Within r2SCAN+rVV10, the polar Pca2₁ phase of Hf0.5Zr0.5O2 with 6.25 cat.% La and 3.12 cat.% W (stress-free, one quasi-random Zr15Hf14La2WO64 cell) is found to have an ECN(W) of 6.0, a mean interatomic distance from W to its bonded neighbors of 1.959 angstrom, an ECN(O) of 3.3 and a mean interatomic distance from O to its bonded neighbors of 2.134 angstrom.